First-principles data

Compound  Symmetry  Method  Result
NbW5Mo6  No. 71  DFT-r2SCAN  permittivity at 633 nm (ε1) -1.1; permittivity at 633 nm (ε2) 23
Y3Cu4Ga2  C2/m  DFT-r2SCAN  unscreened plasma energy of free electrons 3.89 eV; least unscreened plasma energy over polarisations 3.26 eV; lowest plasmon 13.30 eV; plasmonic quality −ε1/ε2 at 633 nm 0.87; sunlight absorbed by an opaque piece 36 %; daylight through a 10 nm film 44 %
LiP7  No. 142  DFT-r2SCAN  field gradient Vzz (Li) -0.112 ×10²¹ V/m²; field gradient's asymmetry (Li) 0.04; quadrupole coupling size (Li) 0.108 MHz; highest NQR line (Li) 0.054 MHz
BiNiSbO6  No. 102  r²SCAN+U  electron density of states mass 0.24 m_e; effective density of conduction states at 300 K 2.9e+18 per cm³; distance to the next conduction band of its spin 1.67 eV; hole mass 8.9 m_e; hole density of states mass 14 m_e; effective density of valence states at 300 K 1.3e+21 per cm³
YAu4Zn2Al  No. 166  DFT-r2SCAN  states at Fermi level with spin-orbit coupling 0.32 per eV per atom
MgNiO2  No. 141  r²SCAN+U  hole mass (in the ab plane) 1.6 m_e; hole mass (along c) 2.7 m_e
Y8As3TeSe4  No. 166  r²SCAN+rVV10  resistivity times mean free path along worst axis 24.7 ×10⁻¹⁶ Ω m²
TlVCl4  No. 141  r²SCAN+U+rVV10 shifted to the HSE06 gap  onset of direct absorption at 1 per μm 3.30 eV; calculated onset above band gap 0.08 eV; onset of direct absorption at 10 per μm 4.81 eV; direct absorption at 589 nm 0.00 per μm; efficiency of an ideal solar cell 0.5 μm thick by direct absorption 2.1 %
magnesium carbodiimide  No. 166  DFT-r2SCAN  r2SCAN gap without the coupling 4.29 eV
Hf4SnC2Bi  P-6m2  DFT-r2SCAN  interband ε2 (3 eV) 12; interband ε2 (5 eV) 12
Y3Cu2Ga4  No. 12  DFT-r2SCAN  volume 19.5 Å³ per atom
Ag2ZnP2S6  No. 15  r²SCAN+rVV10  electron mass within layers 0.23 m_e; electron density of states mass 0.44 m_e; effective density of conduction states at 300 K 7.3e+18 per cm³; distance to the next conduction band 0.00 eV; hole mass 1.7 m_e; hole mass within layers 1.5 m_e